DFT results

A neutral tellurium vacancy (site 1 of 3) in Pb₂SeSn₂Te₃ (P1, No. 1) (supercell size: 32 atoms) was studied in PBEsol, where its mean outward shift of the defect site's first shell of neighbours equals -0.091 Å and its largest shift of a host atom equals 0.259 Å.
Within HSE12, the (110) surface of SrSc4Ni5 (P4/mmm) (4.5 Å film) is found to have a calculated band gap of 0.00 eV.
Within r2SCAN+rVV10, an indium substitutional on zinc in Pt₇Sr₃Zn₂ (C2/m, No. 12) (substitution level 1/6) is found to have a substitution energy of 0.35 eV.
Within r2SCAN, a neutral hafnium vacancy (site 3 of 3) in Hf₅In₃ (Cmmm, No. 65) (Hf-rich environment, 32 atoms per supercell) is found to have a formation energy of 1.76 eV.
Within PET-MAD-S 1.6 (machine-learned potential), Cl₅Fr₂OTa (I4mm, No. 107) is found to have an elastic constant C44 of 7.62 GPa, a Poisson's ratio (Hill average) of 0.298, a longitudinal speed of sound in a polycrystal of 2.225 km/s, a transverse speed of sound in a polycrystal of 1.194 km/s and an elastic Debye temperature of 127.5 K.
The (010) face of PbS₂Sn (C2/m, No. 12) (t_film = 6.2 Å) was studied in HISS, where its calculated band gap equals 0.87 eV. Experimentally, bulk PbS2Sn (Pnma) has an optical gap of 1.05 eV.
Within BEEF-vdW, an antimony substitutional on arsenic in AsLa₂Se (Pmmn, No. 59) (substitution level 1/8) is found to have a density of states within about 0.4 eV of the Fermi level of 0.504 states/eV per atom.
The (010) face of CP₂Sc₄ (Pbam, No. 55) (t_film = 15.5 Å) was studied in HSE06, where its calculated band gap equals 0.00 eV.
Within r2SCAN, CoNiIn6 (Pmn21) is found to have a volume of 20.8 Å³/atom.
Within vdW-DF3-opt2, Al₃CoHfNi₂Zr₂ (Amm2, No. 38) is found to have a volume of 15.5 Å³/atom.
HfZn3AlGa2 (C2/m) was studied in SevenNet-0 (machine-learned potential), where its bulk modulus equals 77 GPa.
The (100) face of Br₂CaClIn (Cmcm, No. 63) (t_film = 8.5 Å) was studied in LDA, where its ionization energy equals 5.97 eV.
Within r2SCAN, an antimony substitutional on titanium in Ba₃HfO₉Ti₂ (P3̄m1, No. 164) (substitution level 1/6) is found to have a substitution energy of 6.25 eV.
Within HSE06, a zinc substitutional on platinum in fluorite-type PtSn₂ (substitution level 1/8) (remark: doubtful) is found to have a density of states within about 0.4 eV of the Fermi level of 0.315 states/eV per atom.
SSn (P2₁2₁2₁, No. 19) was studied in HSE06, where its lattice constant a equals 5.993 Å, its lattice constant b equals 6.107 Å, its lattice constant c equals 11.58 Å, its density equals 4.725 g/cm³, its mean distance to the nearest neighbour equals 2.596 Å and its shortest distance between two atoms equals 2.592 Å. In experiments on SSn (Pnma), the density is 5.08 g/cm³ (288 to 298 K).
Within HISS, the (112̄0) face of La₂LuO₆Sc (P6̄m2, No. 187) (t_film = 5.6 Å) is found to have a calculated band gap of 4.44 eV.
Within SevenNet-0 (machine-learned potential), a sulfur substitutional on tellurium (3-fold site) in Sb₄Te₃ (R3̄m, No. 166) (substitution level 1/12) is found to have a substitution energy of 0.08 eV.
A neutral calcium-on-nickel antisite defect (site 2 of 4) in Ca₃Ni₈Y (Cm, No. 8) (36-atom supercell, referenced to the pure elements) was studied in r2SCAN+rVV10, where its formation energy equals 2.44 eV.
NbPt₅V₄ (P4/mmm, No. 123) was studied in HSE06, where its calculated band gap equals 0.00 eV.
Within PBEsol, a neutral Te-on-Y antisite (site 2 of 2) in Y6ZnTe3S2 (C2/m) (36-atom cell, from the pure elements) is found to have a formation energy of 2.00 eV.
Within PBEsol, K2PbSnAs2 (P3m1) (remark: without LO-TO splitting) is found to have a highest zone-center phonon frequency of 206 cm-1.
The (110) surface of AgCuSn (F-43m) (6.4 Å film) was studied in HSE12s (remark: doubtful: it includes the strain energy of another functional's geometry), where its surface energy equals 0.77 J/m2.
The (010) face of Ta₂Ti₂Zn (Fmmm, No. 69) (t_film = 8.7 Å) was studied in HSE06, where its density of states within about 0.2 eV of the Fermi level equals 0.800 states/eV per atom.
F₆MnSr (R3̄m, No. 166) was studied in PBEsol (remark: without LO-TO splitting), where its highest zone-center phonon frequency equals 615 cm-1.
Within HSE06@PBE, the (001) face of Br₃InMg (Pnma, No. 62) (t_film = 7.6 Å) is found to have an electron affinity of 2.76 eV.
The (11-20) surface of La2CoRhO6 (R-3) (8.4 Å film) was studied in PBEsol, where its density of states within about 0.2 eV of the Fermi level equals 0.517 states/eV per atom, its spin polarisation near the Fermi level equals -77.03 % and its largest spin moment on one atom equals 2.198 μB.
Within mBEEF, CdHf₂Pt₂Zn (P1̄, No. 2) (remark: doubtful: it includes the strain energy of another functional's geometry) is found to have an energy of mixing from HfPtZn and HfPtCd in the Cmcm structure of 7.576 meV/atom.
A germanium substitutional on tin in MoSn₂ (I4/mcm, No. 140) (substitution level 1/16) was studied in r2SCAN, where its density of states within about 0.4 eV of the Fermi level equals 0.438 states/eV per atom.
A bromine substitutional on selenium (site 1 of 3) in ordered Sc₂S₀.₅Se₂.₅ (C2/m, No. 12) (substitution level 1/15) was studied in BEEF-vdW (remark: doubtful: it includes the strain energy of another functional's geometry), where its substitution energy equals -0.42 eV.
Within PBEsol, a neutral O interstitial in KH4MnO2Cl3 (P-1) (44-atom cell) is found to have a net spin moment of the cell of 20 μB and a largest spin moment on one atom of 4.283 μB.
A neutral Co interstitial in SrCo4O8 (R-3m) (26-atom cell, from the pure elements) was studied in AM05 (remark: doubtful: it includes the strain energy of another functional's geometry), where its formation energy equals 1.43 eV.
The (110) face of Ba₂CaO₆Ru (Fm3̄m, No. 225) (t_film = 11.7 Å) was studied in vdW-DF2 (remark: not the ground state), where its net magnetic moment equals 0.20 μB/atom.